Calculated properties

When a neutral S self-interstitial (S_i) in trigonal Mo2S3Se in P3m1 (24-atom simulation cell) is calculated with PBE+D3(BJ), the maximum change in position of a host atom is 0.997 angstrom.

When a 2D sheet of rhombohedral bismuth(III) selenide (2L) is calculated with r2SCAN+D3(BJ), the electron affinity is 5.03 eV.